Computed values

formula & theory & N(E) within ~0.2 eV of EF [states/eV per atom] & average electron speed at the Fermi level [10⁵ m/s] \\
\hline
CrB-type calcium monosilicide & GGA-PBE & 0.450 & 3.736 \\